InGaSSe (space group R3m), sheet, 2 layers / PET-OMat-S+D3(BJ) (machine-learned potential) / energy of cleavage 0.3 J m-2
Nb2CS2 (space group R-3m), sheet, 1 layer / rev-vdW-DF2 / energy of cleavage 0.4 J m-2
SnPtSe4 (space group P2/m), ultrathin sheet, 2 layers / optB88-vdW / energy of cleavage 0.4 J m-2
ordered WS1.5Te0.5 (space group Pmn2_1), ultrathin sheet, 2 layers / PET-OMAD-S+D3(BJ) (machine-learned potential) / energy of cleavage 1.0 J m-2
AsPTe3 (space group C2/m), ultrathin sheet, 2 layers / PBE+D3(BJ) (remark: doubtful) / energy of cleavage 0.6 J m-2
rhombohedral WS2, ultrathin sheet, 2 layers / SevenNet-0+D3(BJ) (machine-learned potential) / energy of cleavage 0.5 J m-2
ordered FeS0.5Se0.5 (space group P4mm), ultrathin sheet, 2 layers / rev-vdW-DF2 (remark: doubtful) / energy of cleavage 0.4 J m-2
SnGeBi4Te8 (space group Cm), ultrathin sheet, 2 layers / PET-OMat-S+D3(BJ) (machine-learned potential) / energy of cleavage 0.5 J m-2